Calculations on a polycrystalline fcc Al interconnect line with a 1 nm nonconducting liner (trench twice as deep as wide, 295 K, diffuse walls, grain length three times the conductor's width) with r²SCAN + a Boltzmann-Landauer line model (remark: not checked against measurements; some of the line model's inputs missed their lab checks) yield a R$_{line}$ per unit length at trench CD = 12 nm of 310 Ω/μm.